When a C atom (bonded to H and 2 C, and to 3 W of the surface) of intact adsorbed Ru(EtCp)2 on bare (110)-oriented tungsten surface (θ = 0.88 nm⁻²) is calculated with r²SCAN ΔSCF on r²SCAN+rVV10 geometries (remark: not checked against measurements; partly dissociated, with a bond stretched by over 18%), the ΔE_B(C 1s) after adding the work function Φ of the adsorbate-free surface, relative to C bound to H, 2 C and Ru in gaseous (EtCp)2Ru (1.43, 1.43 and 2.18 Å from its non-H neighbors) is -0.40 eV. We ran PBEsol ΔSCF on r²SCAN+rVV10 geometries on a C atom (bonded to 3 H and O) of intact adsorbed MeOH on clean amorphous HfO2 surface (θ = 0.84 nm⁻²) (remark: not checked against measurements; one small patch, and a learned potential made the glass; at best metastable, as a reacted form is lower) and found that its C 1s core-level shift (CLS) with respect to carbon bonded to 3 H and one O in the free methanol molecule is -0.43 eV. When a C atom (in C12H15HfO; bonded to 3 H and C; one of 2 alike) of the adsorbed product of the step O-Hf(MeCp)2(OMe)* + H2O → O-Hf(MeCp)2(OH)* + MeOH (earlier: Hf(MeCp)2Me(OMe) binds at O-H and loses Me as CH4) on α-cristobalite SiO2(101) with 4.9 single silanols per nm² (coverage 0.61 per nm²) is calculated with r²SCAN ΔSCF on r²SCAN+rVV10 geometries (remark: not checked against measurements; the product may have lower forms), the core-level C 1s binding-energy shift (relative to C bonded to 3 H and C in gaseous Hf(MeCp)2Me(OMe)) is 0.19 eV. We ran r²SCAN ΔSCF on C on the N site paired with C on the B site in hexagonal boron nitride (at the measured lattice, charge 0, atom: C with 1 C at 1.37 Å and 2 N at 1.41 Å, part of the defect) (remark: such values missed their lab check) and found that its C 1s core-level binding energy shift relative to substitutional C on the N site in charge state -1 is 7.19 eV, its initial-state C 1s binding-energy shift with respect to the C_N defect with charge -1 is 7.25 eV and its final-state component of the C 1s CLS (vs. C_N with q = -1) is -0.06 eV. We ran PBEsol ΔSCF on r²SCAN+rVV10 geometries on a C atom (bonded to H, 2 C and Mo; one of 4 alike) of intact adsorbed Mo(C6H6)2 on bare (110)-oriented molybdenum surface (θ = 0.89 nm⁻²) (remark: not checked against measurements; partly dissociated, with a bond stretched by over 18%) and found that its core-level C 1s binding-energy shift (relative to C bonded to H, 2 C and Mo in gaseous Mo(C6H6)2, after adding the adsorbate-free surface's work function) is -1.20 eV. When a C atom (in C16H40N4Ta, which has no bond to the surface; bonded to N and 3 C) of reacted Ta(NtBu)(NEt2)3 (turned into C16H40N4Ta (with H from the slab, with no bond to the surface)) on Ru(0001), with a full layer of H in fcc hollows (coverage 0.63 per nm²) is calculated with RPBE ΔSCF on r²SCAN+rVV10 geometries (remark: not checked against measurements; other products may be lower; the hole is probably overscreened in this small cell; a charge-transfer final state, so the main line may lie higher), the core-level C 1s binding-energy shift (relative to C bonded to N and 3 C in gaseous Ta(NtBu)(NEt2)3, after adding the adsorbate-free surface's work function) is 1.63 eV. We ran HSE06 ΔSCF on r²SCAN+rVV10 geometries on a C atom (in C2H6Al; bonded to 3 H and Al; C-Al 1.95 Å) of the adsorbed product of the step AlMe3 → AlMe2* + Me* on bare InAs(110) (coverage 0.64 per nm²) (remark: not checked against measurements; the product may have lower forms) and found that its C 1s BE shift from the vapor-phase AlMe3 value for C with bonds to 3 H and Al is -1.32 eV. We ran PBEsol ΔSCF on r²SCAN+rVV10 geometries on a C atom (bonded to 3 C and Pt) of intact adsorbed Pt(MeCp)Me3 on amorphous Al2O3 with 7.2 F per nm² (coverage 0.90 per nm²) (remark: not checked against measurements; one small patch, and a learned potential made the glass; the surface is metastable, as it has a lower form) and found that its core-level C 1s binding-energy shift (relative to C bonded to 3 C and Pt in gaseous Pt(MeCp)Me3) is 0.70 eV.